HSE06 predicts that K2HgSiTe4 [I-42m] (+1.5% [001] uniaxial strain) has an a-axis lattice constant of 8.642 Å, a c of 7.381 Å, a D_calc of 4.924 g/cm3, a mean nearest-neighbor separation of 2.849 Å, a minimum distance from K to its nearest neighbors of 3.605 Å and a d_max from K to its first coordination shell of 3.863 Å.